Computed values

Crystal	Case	Method	Remark	Result
single gas-phase pair of neutral Ge and Au atoms	lowest electronic state found, classical scattering, repulsive part of the potential, vs. center-of-mass energy	scalar-relativistic CCSD(T)	not checked against measurements	momentum-transfer cross section (at 100 eV) 4.75 Å²; momentum-transfer cross section (at 300 eV) 3.13 Å²
an isolated pair of neutral Ne and Ga atoms	lowest electronic state found, classical scattering by the repulsive part of the potential, by centre-of-mass energy	scalar-relativistic MP2	not checked against measurements	momentum-transfer cross section (at 100 eV) 2.70 Å²
an isolated pair of neutral F and Y atoms	lowest electronic state found, classical scattering by the repulsive part of the potential, by centre-of-mass energy	scalar-relativistic CCSD(T)	not checked against measurements	momentum-transfer cross section (at 100 eV) 2.74 Å²; momentum-transfer cross section (at 300 eV) 1.67 Å²; momentum-transfer cross section (at 1000 eV) 0.835 Å²; momentum-transfer cross section (at 3000 eV) 0.375 Å²
single gas-phase pair of neutral Rh and Xe atoms	lowest electronic state found, classical scattering, repulsive part of the potential, vs. center-of-mass energy	scalar-relativistic PBE0	not checked against measurements	momentum-transfer cross section (at 100 eV) 5.40 Å²; momentum-transfer cross section (at 300 eV) 3.54 Å²; momentum-transfer cross section (at 1000 eV) 2.00 Å²; momentum-transfer cross section (at 3000 eV) 1.08 Å²
single gas-phase pair of neutral Os and Pb atoms	lowest electronic state found, classical scattering, repulsive part of the potential, vs. center-of-mass energy	scalar-relativistic MP2	not checked against measurements	momentum-transfer cross section (at 100 eV) 5.98 Å²; momentum-transfer cross section (at 300 eV) 3.98 Å²
single gas-phase pair of neutral Li and Se atoms	lowest electronic state found, classical scattering, repulsive part of the potential, vs. center-of-mass energy	scalar-relativistic PBE0	not checked against measurements	momentum-transfer cross section (at 100 eV) 1.76 Å²; momentum-transfer cross section (at 300 eV) 0.902 Å²; momentum-transfer cross section (at 1000 eV) 0.359 Å²; momentum-transfer cross section (at 3000 eV) 0.134 Å²
single gas-phase pair of neutral Cu and La atoms	lowest electronic state found, classical scattering, repulsive part of the potential, vs. center-of-mass energy	scalar-relativistic PBE0	not checked against measurements	momentum-transfer cross section (at 100 eV) 4.27 Å²; momentum-transfer cross section (at 300 eV) 2.76 Å²; momentum-transfer cross section (at 1000 eV) 1.58 Å²; momentum-transfer cross section (at 3000 eV) 0.845 Å²
single gas-phase pair of neutral Ti and Pt atoms	lowest electronic state found, classical scattering, repulsive part of the potential, vs. center-of-mass energy	scalar-relativistic r²SCAN	not checked against measurements	momentum-transfer cross section (at 100 eV) 4.10 Å²; momentum-transfer cross section (at 300 eV) 2.69 Å²; momentum-transfer cross section (at 1000 eV) 1.55 Å²; momentum-transfer cross section (at 3000 eV) 0.834 Å²
single gas-phase pair of neutral Ar and V atoms	lowest electronic state found, classical scattering, repulsive part of the potential, vs. center-of-mass energy	scalar-relativistic MP2	not checked against measurements	momentum-transfer cross section (at 100 eV) 3.34 Å²; momentum-transfer cross section (at 300 eV) 1.91 Å²; momentum-transfer cross section (at 1000 eV) 0.942 Å²; momentum-transfer cross section (at 3000 eV) 0.429 Å²
single gas-phase pair of neutral B and Y atoms	lowest electronic state found, classical scattering, repulsive part of the potential, vs. center-of-mass energy	scalar-relativistic r²SCAN	not checked against measurements	momentum-transfer cross section (at 100 eV) 2.42 Å²; momentum-transfer cross section (at 300 eV) 1.34 Å²; momentum-transfer cross section (at 1000 eV) 0.596 Å²; momentum-transfer cross section (at 3000 eV) 0.247 Å²
an isolated pair of neutral Ne and Ti atoms	lowest electronic state found, classical scattering by the repulsive part of the potential, by centre-of-mass energy	scalar-relativistic r²SCAN	not checked against measurements	momentum-transfer cross section (at 100 eV) 2.56 Å²; momentum-transfer cross section (at 300 eV) 1.37 Å²; momentum-transfer cross section (at 1000 eV) 0.655 Å²; momentum-transfer cross section (at 3000 eV) 0.277 Å²
an isolated pair of neutral Be and Al atoms	lowest electronic state found, classical scattering by the repulsive part of the potential, by centre-of-mass energy	scalar-relativistic r²SCAN	not checked against measurements	momentum-transfer cross section (at 100 eV) 1.54 Å²; momentum-transfer cross section (at 300 eV) 0.732 Å²; momentum-transfer cross section (at 1000 eV) 0.266 Å²; momentum-transfer cross section (at 3000 eV) 0.0832 Å²
single gas-phase pair of neutral Be and Cl atoms	lowest electronic state found, classical scattering, repulsive part of the potential, vs. center-of-mass energy	scalar-relativistic LDA	not checked against measurements	momentum-transfer cross section (at 100 eV) 1.78 Å²; momentum-transfer cross section (at 300 eV) 0.830 Å²; momentum-transfer cross section (at 1000 eV) 0.324 Å²; momentum-transfer cross section (at 3000 eV) 0.110 Å²
single gas-phase pair of neutral Se and Rb atoms	lowest electronic state found, classical scattering, repulsive part of the potential, vs. center-of-mass energy	scalar-relativistic MP2	not checked against measurements	momentum-transfer cross section (at 100 eV) 4.68 Å²; momentum-transfer cross section (at 300 eV) 2.81 Å²; momentum-transfer cross section (at 1000 eV) 1.47 Å²; momentum-transfer cross section (at 3000 eV) 0.775 Å²
single gas-phase pair of neutral Y and Bi atoms	lowest electronic state found, classical scattering, repulsive part of the potential, vs. center-of-mass energy	scalar-relativistic LDA	not checked against measurements	momentum-transfer cross section (at 100 eV) 5.88 Å²; momentum-transfer cross section (at 300 eV) 3.69 Å²; momentum-transfer cross section (at 1000 eV) 2.08 Å²; momentum-transfer cross section (at 3000 eV) 1.14 Å²
single gas-phase pair of neutral Ar and As atoms	lowest electronic state found, classical scattering, repulsive part of the potential, vs. center-of-mass energy	scalar-relativistic MP2	not checked against measurements	momentum-transfer cross section (at 100 eV) 3.86 Å²; momentum-transfer cross section (at 300 eV) 2.22 Å²; momentum-transfer cross section (at 1000 eV) 1.09 Å²
an isolated pair of neutral Te and Os atoms	lowest electronic state found, classical scattering by the repulsive part of the potential, by centre-of-mass energy	scalar-relativistic MP2	not checked against measurements	momentum-transfer cross section (at 100 eV) 5.64 Å²; momentum-transfer cross section (at 300 eV) 3.75 Å²
single gas-phase pair of neutral Sn and Pt atoms	lowest electronic state found, classical scattering, repulsive part of the potential, vs. center-of-mass energy	scalar-relativistic PBE0	not checked against measurements	momentum-transfer cross section (at 100 eV) 5.66 Å²; momentum-transfer cross section (at 300 eV) 3.75 Å²; momentum-transfer cross section (at 1000 eV) 2.17 Å²; momentum-transfer cross section (at 3000 eV) 1.22 Å²
an isolated pair of neutral Li and Be atoms	lowest electronic state found, classical scattering by the repulsive part of the potential, by centre-of-mass energy	scalar-relativistic Hartree-Fock	not checked against measurements	momentum-transfer cross section (at 100 eV) 0.689 Å²; momentum-transfer cross section (at 300 eV) 0.270 Å²; momentum-transfer cross section (at 1000 eV) 0.0694 Å²
single gas-phase pair of neutral F and Zn atoms	lowest electronic state found, classical scattering, repulsive part of the potential, vs. center-of-mass energy	scalar-relativistic ωB97M-V	not checked against measurements	momentum-transfer cross section (at 100 eV) 2.44 Å²; momentum-transfer cross section (at 300 eV) 1.40 Å²; momentum-transfer cross section (at 1000 eV) 0.665 Å²; momentum-transfer cross section (at 3000 eV) 0.306 Å²
single gas-phase pair of neutral Na and Bi atoms	lowest electronic state found, classical scattering, repulsive part of the potential, vs. center-of-mass energy	scalar-relativistic Hartree-Fock	not checked against measurements	momentum-transfer cross section (at 100 eV) 4.06 Å²; momentum-transfer cross section (at 300 eV) 2.45 Å²; momentum-transfer cross section (at 1000 eV) 1.24 Å²; momentum-transfer cross section (at 3000 eV) 0.613 Å²
single gas-phase pair of neutral Si and V atoms	lowest electronic state found, classical scattering, repulsive part of the potential, vs. center-of-mass energy	scalar-relativistic PBE0	not checked against measurements	momentum-transfer cross section (at 100 eV) 3.08 Å²; momentum-transfer cross section (at 300 eV) 1.82 Å²; momentum-transfer cross section (at 1000 eV) 0.816 Å²; momentum-transfer cross section (at 3000 eV) 0.365 Å²
single gas-phase pair of neutral Hf and Pt atoms	lowest electronic state found, classical scattering, repulsive part of the potential, vs. center-of-mass energy	scalar-relativistic r²SCAN	not checked against measurements	momentum-transfer cross section (at 100 eV) 5.15 Å²; momentum-transfer cross section (at 300 eV) 3.53 Å²; momentum-transfer cross section (at 1000 eV) 2.15 Å²; momentum-transfer cross section (at 3000 eV) 1.28 Å²
single gas-phase pair of neutral Te and I atoms	lowest electronic state found, classical scattering, repulsive part of the potential, vs. center-of-mass energy	scalar-relativistic r²SCAN	not checked against measurements	momentum-transfer cross section (at 100 eV) 6.14 Å²; momentum-transfer cross section (at 300 eV) 3.86 Å²; momentum-transfer cross section (at 1000 eV) 2.16 Å²; momentum-transfer cross section (at 3000 eV) 1.15 Å²
single gas-phase pair of neutral B and Ni atoms	lowest electronic state found, classical scattering, repulsive part of the potential, vs. center-of-mass energy	scalar-relativistic ωB97M-V	not checked against measurements	momentum-transfer cross section (at 100 eV) 1.71 Å²; momentum-transfer cross section (at 300 eV) 0.995 Å²; momentum-transfer cross section (at 1000 eV) 0.445 Å²; momentum-transfer cross section (at 3000 eV) 0.180 Å²
single gas-phase pair of neutral V and Lu atoms	lowest electronic state found, classical scattering, repulsive part of the potential, vs. center-of-mass energy	scalar-relativistic r²SCAN	not checked against measurements	momentum-transfer cross section (at 100 eV) 3.90 Å²; momentum-transfer cross section (at 300 eV) 2.52 Å²; momentum-transfer cross section (at 1000 eV) 1.45 Å²; momentum-transfer cross section (at 3000 eV) 0.784 Å²
an isolated pair of neutral Ti and Mn atoms	lowest electronic state found, classical scattering by the repulsive part of the potential, by centre-of-mass energy	scalar-relativistic r²SCAN	not checked against measurements	momentum-transfer cross section (at 100 eV) 2.78 Å²; momentum-transfer cross section (at 300 eV) 1.76 Å²; momentum-transfer cross section (at 1000 eV) 0.984 Å²; momentum-transfer cross section (at 3000 eV) 0.488 Å²
single gas-phase pair of neutral Ne and Mg atoms	lowest electronic state found, classical scattering, repulsive part of the potential, vs. center-of-mass energy	scalar-relativistic CCSD(T)	not checked against measurements	momentum-transfer cross section (at 100 eV) 2.27 Å²; momentum-transfer cross section (at 300 eV) 1.16 Å²; momentum-transfer cross section (at 1000 eV) 0.465 Å²; momentum-transfer cross section (at 3000 eV) 0.185 Å²
single gas-phase pair of neutral Y and Cd atoms	lowest electronic state found, classical scattering, repulsive part of the potential, vs. center-of-mass energy	scalar-relativistic CCSD(T)	not checked against measurements; less sure, as one determinant describes the pair poorly	momentum-transfer cross section (at 100 eV) 5.08 Å²; momentum-transfer cross section (at 300 eV) 3.17 Å²; momentum-transfer cross section (at 1000 eV) 1.81 Å²; momentum-transfer cross section (at 3000 eV) 0.956 Å²
an isolated pair of neutral Fe and Ru atoms	lowest electronic state found, classical scattering by the repulsive part of the potential, by centre-of-mass energy	scalar-relativistic MP2	not checked against measurements; less sure, as one determinant describes the pair poorly; far from CCSD(T), as second order isn't enough	momentum-transfer cross section (at 100 eV) 3.58 Å²; momentum-transfer cross section (at 300 eV) 2.36 Å²; momentum-transfer cross section (at 1000 eV) 1.36 Å²; momentum-transfer cross section (at 3000 eV) 0.731 Å²
single gas-phase pair of neutral Y and Te atoms	lowest electronic state found, classical scattering, repulsive part of the potential, vs. center-of-mass energy	scalar-relativistic CCSD(T)	not checked against measurements; less sure, as one determinant describes the pair poorly	momentum-transfer cross section (at 100 eV) 5.72 Å²; momentum-transfer cross section (at 300 eV) 3.49 Å²; momentum-transfer cross section (at 1000 eV) 1.89 Å²; momentum-transfer cross section (at 3000 eV) 1.00 Å²
single gas-phase pair of neutral F and Cd atoms	lowest electronic state found, classical scattering, repulsive part of the potential, vs. center-of-mass energy	scalar-relativistic MP2	not checked against measurements	momentum-transfer cross section (at 100 eV) 3.11 Å²; momentum-transfer cross section (at 300 eV) 1.83 Å²; momentum-transfer cross section (at 1000 eV) 0.918 Å²; momentum-transfer cross section (at 3000 eV) 0.426 Å²